{"formula": "wurtzite gallium monoarsenide", "sg": "#186", "case": "palladium dopant on a gallium site, 1 in 18", "xc": "HSE", "remark": "doubtful", "total spin magnetic moment of the cell [μ_B]": 0.250, "maximum site-projected spin moment [μ_B]": 0.062}
{"formula": "Y3AgCu2", "sg": "P4/mmm", "xc": "GGA-PBEsol", "cell volume per atom [Å³/atom]": 21.1}
{"formula": "Ir2RhGa4", "sg": "#139", "case": "neutral rhodium-on-iridium antisite, 28-atom cell", "xc": "r²SCAN", "average outward breathing displacement of the defect's nearest neighbours [Å]": -0.002, "maximum displacement of a host atom from its unrelaxed position [Å]": 0.014}
{"formula": "TiSn2Pt2Se10", "sg": "#12", "xc": "HSE06+D3(BJ)", "calculated band gap [eV]": 0.38}
{"formula": "SrFeRhAs2", "sg": "#119", "xc": "PET-OMat-S (machine-learned potential)", "bulk modulus [GPa]": 68}
{"formula": "Cd5ZnS5Te", "sg": "Cm", "case": "neutral H interstitial, 36-atom cell, from the pure elements", "xc": "r²SCAN", "remark": "doubtful", "formation energy E_f [eV]": 1.96}
{"formula": "Fe8Pt(100) surface", "sg": "#139", "case": "12.8 Å film", "xc": "PET-OMat-S (machine-learned potential)", "specific surface energy [J/m²]": 2.44}
{"formula": "Co5Pd", "sg": "#123", "xc": "GGA-PBEsol", "C13 [GPa]": 199.4, "C33 [GPa]": 290.4, "C44 [GPa]": 150.1, "maximum site-projected spin moment [μ_B]": 1.712, "Poisson's ratio ν_H in the Hill approximation": 0.308, "polycrystalline longitudinal sound velocity [km/s]": 6.065}
{"formula": "ScGaAlN3", "sg": "#156", "case": "titanium dopant on a scandium site, 1 in 4", "xc": "r²SCAN", "remark": "doubtful: the moment doesn't fit the electron count, so bands are partly filled on this k-mesh", "calculated widest DOS gap near the Fermi level E_F [eV]": 1.203, "calculated energy gap between occupied and unoccupied states [eV]": 0.000}
{"formula": "FeIr3", "sg": "P4/mmm", "xc": "r²SCAN", "electronic DOS in a window of about ±0.4 eV centered on the Fermi energy [states/eV per atom]": 0.901, "maximum site-projected spin moment [μ_B]": 3.090}
{"formula": "Ba4As", "sg": "#166", "case": "strontium dopant on a barium site (12-fold site), 1 in 28", "xc": "HSE", "substitutional energy [eV]": -0.06}
{"formula": "Ca2La2Ru", "sg": "P2/m", "case": "Ni substituting for Ru, 1 in 6", "xc": "GGA-PBEsol", "electronic DOS in a window of about ±0.4 eV centered on the Fermi energy [states/eV per atom]": 0.999}